First-principles data

r²SCAN+rVV10 gives a short-circuited Mo(110)/Hf0.5Zr0.5O2(001)/Mo(110) capacitor with a polar Pca2_1 film (8 cation planes thick, ordered alloy, bcc Mo strained to fit the film, single domain, polarization counted from cubic fluorite, with Ge in place of all the outermost cations at its top interface) (remark: not checked against measurements; an interface reacted) a change in mean electron barrier of both interfaces on polarization reversal (Pup − P_down) of -0.81 eV, a Eup − E_down per unit area of -0.29 J/m2 and a top-electrode bias that makes the up and down polarization states degenerate, to first order of 0.34 V.
r²SCAN+rVV10 gives a shorted Hf0.5Zr0.5O2 FeCAP (Pca21 phase, (001) orientation) with RuAl(110) on both sides (8 cation planes thick, ordered alloy, CsCl-type RuAl strained to fit the film, abrupt single-domain model, polarization counted from cubic fluorite, with 1/2 O added and 1/2 H added for each outermost cation at its top interface) (remark: not checked against measurements) a change in mean electron barrier of both interfaces on polarization reversal (Pup − P_down) of 0.07 eV, a Eup − E_down per unit area of -0.19 J/m2 and a top-electrode bias that makes the up and down polarization states degenerate, to first order of 0.17 V.
TASK on r²SCAN+rVV10 geometries predicts that a shorted MIM capacitor with a wurtzite Al0.67Sc0.33N(0001) dielectric and W(110) electrodes (8 cation planes thick, ordered alloy with zigzag chains of the rarer cation, bcc W strained to fit the film, abrupt single-domain model, with 1 N added for each outermost cation at its top interface) (remark: not checked against measurements; an electrode reconstructed) has a change in mean electron barrier of both interfaces on polarization reversal (Pup − P_down) of -0.47 eV.